According to a tunnelling model on r2SCAN (VASP, unrelaxed), the P-doped a-Ti0.50(Si,Ge)0.50/Si0.5Ge0.5 contact (sample 4, dopant on Ge site 6 of the film, next to 7 Ti, 1 Ge and 1 Si) has a log10 of the contact resistivity in Ω cm² of -9.02.